First-principles data

formula	system	method	remark	BE(Pt 4f7/2) relative to the Fermi edge with single-line experimental calibration [eV]	EB(Pt 4f7/2) − EB(substrate Pt 4f7/2) [eV]
uncovered (111) face of platinum	surface Pt atom (bonded to 9 Pt, and to Si of the adsorbate; 0.2 Å above the adsorbate-free surface's top heavy atom) beside reacted SiMe3Cl (split into C3H9Si (on Pt) and Cl (on Pt)), θ = 0.94 nm⁻²	PBEsol ΔSCF on r2SCAN+rVV10 geometries	its lab check passed, but had no case like this; other products may be lower	71.31	0.24